Calculated properties

Q: What does r2SCAN with HSE06 band edges give for a chlorine substitutional on oxygen in tetragonal rutile SnO2 (remark: a further charge may be stable; this method missed its lab check)?
A: The highest stable charge is 1 e and the lowest stable charge is 0.00 e.

Q: What does DFT-LDA give for HfO2:(Sc,F) in the polar Pca2₁ phase, 3.12% cation-site Sc and 1.56% anion-site F (0 GPa, one Hf31ScO63F quasirandom supercell, spatially uniform +P to −P switching, cross-plane oxygen motion through Pbcm) (remark: the same calculation in r2SCAN+rVV10 missed its lab check; real films switch at far lower fields)?
A: The intrinsic coercive field from the path's steepest slope (forward) is 18.0 MV/cm and the intrinsic coercive field from the path's steepest slope (backward) is 18.0 MV/cm.

Task: estimate the ωB97M-V/SMD//B3LYP-D4 with 12 explicit outer waters plus a DLPNO-CCSD(T) correction found without them result for the reaction of [Al(H2O)6]³⁺ with C6H5O⁻ in water to give [Al(C6H5O)(H2O)5]²⁺ and H2O (ligand, in any protonation state: phenolate) (remark: the same calculation in ωB97M-V/SMD missed its lab check; the method's mean absolute error on like measurements is 2.3 log units).
Answer: log10 of the binding constant at 25 °C 4.0

Task: estimate the r2SCAN-D4//ωB97X-D3(BJ) result for the gas-phase dissociative electron attachment e⁻ + Si2H4 → Si2H3⁻ + H (parent molecule: disilene) (remark: not checked against measurements).
Answer: thermochemical threshold energy at 0 K 1.15 eV

Task: estimate the rev-vdW-DF2 result for substitutional Cu at a top-layer Si site of the Si-terminated Mo3Si(110) surface (remark: this method missed its lab check on pure metals).
Answer: substitution energy (Cu taken from solid Cu, Si returned to solid Si) 1.76 eV and segregation energy (from the like site 3.2 Å deep, negative if this site is favored) 0.38 eV

Task: estimate the RPBE-D3//r2SCAN+rVV10 result for Hf(MeCp)2Me(OMe) adsorbed on bare Cu2O(111) (coverage 0.81 per nm², reacted: split into HfC13H17O (on O) and CH3 (on Cu), 1 Hf-C bond opened) (remark: not checked against measurements; other products may be lower).
Answer: reactive adsorption energy from the gas (negative if exothermic) -2.97 eV

Q: What does DFT (PBEsol) give for a free-standing 0.64 nm thick (10-10) film of Co (space group P63/mmc) (6 atomic layers, both faces Co-terminated and cut 0.71 Å above the next layer, 300 K, current along [1-210], by projection on atomic spheres)?
A: The share of the ballistic conductance (layer 1 from the top) is 18.1 %, the share of the ballistic conductance (layer 2 from the top) is 15.8 % and the share of the ballistic conductance (layer 3 from the top) is 16.1 %.

Q: What does HSE06+D3(BJ) + transition-state theory with a kT/h prefactor give for an S vacancy near the interface between amorphous HfO2 and monolayer MoS2, HfO2 on top (1.5 Å into the monolayer MoS2 from interface 1, total charge +1, reaction: H in the S vacancy → the vacancy + H on a nearby anion) (remark: one path at one site in one model; not checked against measurements)?
A: The log10 of the zero-point-corrected forward rate per second (at 125 °C) is -6.6 and the log10 of the zero-point-corrected forward rate per second (at 400 °C) is 1.6.

Q: What does r2SCAN+rVV10//rev-vdW-DF2 give for the reaction Ir(CH2CHCHCH2)Cp(g) + 18 HCOOH(g) → Ir(s) + 27 CO(g) + 29/2 H2(g) + 9 H2O(g) (remark: this method missed its lab check, putting depositions too far uphill)?
A: The electronic reaction energy is 29.69 eV, the reaction free energy with each gas at 1 bar (200 °C) is 3.93 eV, the reaction free energy with each gas at 1 bar (300 °C) is -0.52 eV and the reaction free energy with each gas at 1 bar (400 °C) is -4.98 eV.

Task: estimate the DFT (r2SCAN) result for an O atom (bonded to 2 In and 1 Ga; 3.01 Å from the defect) at an O vacancy holding one H (charge +1; as H on metal; the missing O was bonded to 3 In; nearest metals In at 2.2 Å, In at 2.2 Å, In at 3.0 Å, Zn at 3.2 Å and In at 3.7 Å) in underdense amorphous InGaZnO4 of density 4.75 g/cm³ (remark: not checked against measurements; a learned potential made the glass; without the cell's charged background, about 0.2 eV higher per unit of positive charge; with the core hole its sign may differ).
Answer: initial-state O 1s binding-energy shift (relative to its element's mean in the defect-free film) 0.15 eV and initial-state O 1s binding-energy shift (relative to the same atom without the defect) 0.08 eV

Q: What does RPBE//rev-vdW-DF2 give for the reaction Ni(EtCp)2* → Ni(cyclo[C(CHCH3)CHCHCHCH])(EtCp)* + H* on Al/Ni-terminated NiAl(110) (remark: the reactant is unbound in this method, so this means little)?
A: The activation barrier from the adsorbed reactant is 1.22 eV.

Task: estimate the HSE06 ΔSCF on r2SCAN+rVV10 geometries result for a surface O atom (bonded to Si, and to Al of the adsorbate; 0.4 Å below the adsorbate-free surface's top heavy atom) beside the adsorbed product of the step O-AlCl2* + H2O → O-AlCl(OH)* + HCl (earlier: AlCl3 monomer binds at O-H and loses Cl as HCl) on α-cristobalite SiO2(101) with 4.9 Q³ silanols/nm² (0.61 nm⁻² coverage) (remark: its lab check passed, but had no case like this; the product may have lower forms).
Answer: core-level O 1s binding energy (from the vacuum level of the adsorbate-free surface, calibrated to one measured line) 537.05 eV and core-level O 1s binding-energy shift (relative to the substrate's own line) -0.90 eV